Computed values

Calculations on the (0001) surface of CmCl3 in P63/m (8.2 Å film) with HISS yield a net moment of 1.75 μB/atom. With HSE06 hybrid DFT, we obtain for the neutral point defect Va_Mg (4-fold site) in InZn2Mg5 in Fmmm, orthorhombic (32-atom cell, from the pure elements) (remark: doubtful: it includes the strain energy of another functional's geometry) a defect formation energy of 0.88 eV. Calculations on Te substituting for Be in zinc-blende BeSe in F-43m (1 in 27) with optB88-vdW yield a calculated widest gap near the Fermi level of 0.772 eV and a calculated gap between filled and empty levels of 0.772 eV. In experiments on undoped BeSe (F-43m), the band gap is 4.2 eV. With DFT (PBEsol), we obtain for the neutral point defect Va_In (4-fold site) in Ga4In2N5As in P3, trigonal (36-atom cell, from the pure elements) a defect formation energy of 6.09 eV. With r2SCAN+D3(BJ), we obtain for the point defect S_Se (site 1 of 2) in Ga2Ag2Se3Te in C2, monoclinic (1 in 12) a substitution energy of -0.28 eV. Calculations on the point defect In_Ge in Y2GeMoO8 in I-4, tetragonal (1 in 4) with r2SCAN+D3(BJ) yield a net spin moment of the cell of 1 μB and a largest spin moment on one atom of 0.131 μB. Calculations on AlZrMg14 in Amm2, orthorhombic with MS-B86bl yield a density of states within about 0.4 eV of the Fermi level of 0.472 states/eV per atom. Calculations on cesium lead iodide dibromide (CsPbIBr2) in Pmn21, orthorhombic with r2SCAN meta-GGA yield an energy of mixing from CsPbBr3 and CsPbI3 in the Pnma structure of 9.978 meV/atom. With DFT-LDA, we obtain for InLa3O6 in Cmc21, orthorhombic a calculated widest gap near the Fermi level of 2.763 eV and a calculated gap between filled and empty levels of 2.763 eV. Calculations on F substituting for Cl in ZrI2Cl in Amm2 (12.5% F) with rVV10 yield a density of states within about 0.4 eV of the Fermi level of 0.587 states/eV per atom. Calculations on PdTi in P4/mmm, tetragonal with HSE06 hybrid DFT yield a density of states within about 0.4 eV of the Fermi level of 0.907 states/eV per atom. Calculations on the (110) surface of Ag8Sc in I4/mmm, tetragonal (6.1 Å film) with HISS yield a density of states within about 0.2 eV of the Fermi level of 0.357 states/eV per atom.